Q: What does r²SCAN+rVV10 give for MgCu2GeTe4 [I-42m]?
A: The formation energy is -0.31 eV per atom.

Task: estimate the r²SCAN+rVV10 result for TlEr3Te2 [Immm].
Answer: formation energy -1.20 eV per atom

Task: estimate the r²SCAN result for HgCuTeI [Pmma].
Answer: formation energy -0.22 eV per atom

Measurements on ThS (Fm-3m) find a formation enthalpy of -94.5 kcal/mol (single crystal, 298 K).
Q: What does r²SCAN give for rock salt ThS?
A: The formation energy is -2.04 eV per atom.